DFT results

rev-vdW-DF2 gives (CH3)3CNH2 on PF3-precovered Rh(111) (3.0 PF3/nm²) (1.01 nm² cell) a shortest bond from adsorbate N to surface Rh of 2.16 Å, a longest C-C bond length within the adsorbate of 1.54 Å and a C-N bond length within the adsorbate of 1.51 Å.